PET-OMat-S (machine-learned potential) run on La2Rh [R-3m, #166] finished: elastic constant C44 = 15.01 GPa, Poisson's ratio (Voigt–Reuss–Hill average) = 0.279, polycrystalline longitudinal sound velocity = 2.298 km/s, speed of sound (shear waves, polycrystal) = 1.272 km/s, elastic-constant Debye temperature TD = 132.0 K
DFT (PBEsol) run on TaNbWCu3 [Pm, #6] finished: formation energy per atom = 0.17 eV atom⁻¹
DFT (r2SCAN) run on MgAl2SiO6 [R-3, #148] (remark: without LO-TO splitting) finished: highest optical phonon frequency at Γ = 813 1/cm
DFT (r2SCAN) run on Zr4SiC2S [P-6m2] finished: density of states N(E) averaged over approximately EF ± 0.2 eV = 0.359 states/eV per atom
DFT (PBEsol) run on Nowotny–Juza LiZnN (remark: without LO-TO splitting) finished: highest optical phonon frequency at Γ = 483 1/cm
SCAN+rVV10 run on Rb4KH5 [R-3m, #166] finished: atomic volume = 25.4 Å³ per atom
PET-MAD-S 1.6 (machine-learned potential) run on Rb3WS4 [I-43m, #217] finished: bulk modulus B0 = 14 GPa
rMGGAC run on CdBiO2I [I4mm] finished: optical absorption threshold at 10 per micron = 3.651 eV, spectral reflectance at 589 nm = 18.12 %, refractive index at 589 nm = 2.482, extinction coefficient at 589 nm = 0.000, refractive index at 193 nm = 2.092, extinction coefficient at 193 nm = 1.516
hybrid DFT (HSE06) run on ZrTa2W3 [P4/mmm], on the lattice of ZrTa2Nb3 finished: calculated bandgap energy = 0.00 eV
r2SCAN-L run on SrPd2SiP [I4mm, #107] finished: atomic volume = 18.2 Å³ per atom
BEEF-vdW run on HfNbGe2 [R-3m, #166] finished: density of states N(E) averaged over approximately EF ± 0.2 eV = 0.585 states/eV per atom, Fermi velocity averaged over the Fermi surface = 3.902 10⁵ m/s
DFT (r2SCAN) run on Au3Cu5 [Cmmm, #65], under an applied pressure of 9 GPa finished: lowest optical-branch frequency at the BZ center (negative for an imaginary mode) = 66.05 1/cm